{"formula": "cubic Cs2Ca2(SO4)3", "sg": "P213", "xc": "HSE06", "calculated band gap [eV]": 7.60}